Calculated properties

## ordered Zr2Ga0.5Al0.5 (No. 124), Zn(Ga) center, 1 in 4
r2SCAN results
electronic density of states near the Fermi level (within about 0.4 eV): 1.114 states/eV per atom

## MnIn2SnO6 (No. 148), Cu(i)[0] center, 30-atom cell
HSE06 results
remark: not the ground state
electronic density of states near the Fermi level (within about 0.4 eV): 0.042 states/eV per atom
spin polarization around the Fermi energy: -4.41 %
total spin moment per cell: 15.02 μB
max. atomic spin moment ms: 4.461 μB

## Ag5Se (No. 189), V(Ag)[0] center (next to 9 Ag and 3 Se), 36-atom cell
LDA results
electronic density of states near the Fermi level (within about 0.4 eV): 0.210 states/eV per atom

## MgAgF4 (001) surface (No. 14), 5.4 Å film
HSE06 results
theoretical VBM–CBM gap: 0.0 eV

## β-plumbic oxide (100) surface (No. 136), 10.0 Å film
r2SCAN results
average nearest-neighbor distance ⟨dNN⟩: 2.145 Å
separation of the film's two opposite outermost atomic planes: 9.647 Å
shortest interatomic contact: 2.126 Å

## MgSnP, (100)-oriented film, about 9 Å thick (on the ordered crystal's own axes), with Ca for the outermost Mg
PBEsol results
electron work function: 2.8 eV

## FeWO4Cl (No. 129), isolated sheet, 2 layers
r2SCAN results
remark: not the ground state
magnetic moment: 0.7 Bohr magnetons per atom

## Rb2ZrBr6 (Fm-3m), (111) surface, 6.1 Å film
HSE06 results
EA: 3.1 eV

## YAuBi2 (No. 123), Y(Bi)[0] center, 32-atom cell, from the pure elements
vdW-DF-cx results
remark: doubtful: it includes the strain energy of another functional's geometry
defect formation energy: -1.4 eV

## KVS2O8 (R-3), neutral O interstitial, 36-atom cell
HSE06 results
theoretical highest occupied to lowest unoccupied eigenvalue gap: 0.937 eV
total spin moment per cell: 4 μB
max. atomic spin moment ms: 1.839 μB

## Sc4TiAs5 (110) surface (No. 87), 11.9 Å film
SCAN+rVV10 results
electronic density of states near the Fermi level (within about 0.2 eV): 0.292 states/eV per atom

## Be4Sn4P4Bi3Sb (No. 1)
HSE12 results
theoretical VBM–CBM gap: 0.6 eV

## Hf2PdSi2 (No. 71)
r2SCAN+SOC results
electronic density of states near the Fermi level (within about 0.2 eV): 0.492 states/eV per atom

## CuNiSbS3 (010) surface (No. 19), 11.1 Å film
r2SCAN+SOC results
remark: doubtful: it includes the strain energy of another functional's geometry
surface formation energy: 0.7 J/m²

## Ta2CoIrGe2 (No. 26)
LDA results
electronic density of states near the Fermi level (within about 0.4 eV): 0.461 states/eV per atom

## Y2Sb (I4/mmm), Bi substituting for Sb, 1 in 10
r2SCAN results
electronic density of states near the Fermi level (within about 0.4 eV): 1.004 states/eV per atom